Crystal & Space group & System & Theory & γ$_{surf}$ [J/m^2] \\
\hline
(10-11) CaPt$_6$B$_2$ surface & #191 & 10.8 Å thick film & PBEsol & 1.85 \\